DFT results

Cd3ZnSe4 (I-42m); PET-OMat-S (machine-learned potential); cell volume per atom: 28.2 Å³/atom
PS<sub>2</sub> (P-3m1); rev-vdW-DF2; cell volume per atom: 17.9 Å³/atom